Simulation summary

compound, symmetry, case, method, result
ordered Si1.5Ge0.5C, "Cm, monoclinic", "(010) slab, 6.2 Å thick film", PET-MAD-S 1.6 (machine-learned potential), surface energy 1.52 J/m²
Ti3AgS6, "R-3, rhombohedral", -, r2SCAN meta-GGA, lattice constant a 5.951 Å; lattice constant c 19.17 Å; density 3.760 g/cm³; mean distance to the nearest neighbour 2.447 Å; shortest distance between two atoms 2.420 Å